GGA-PBEsol predicts that Ac1 Ba2 I2 La1 O4 (Pm) (Amm2 ordered phase, 71% dissimilar pairs) has an energy relative to the Amm2 order with 53% unlike pairs of -6.878 meV/atom.